Calculations on Ta₂Ti₃N₅ in P6̄m2 with DFT (r2SCAN) yield a net spin moment of 0.28 μ_B/atom.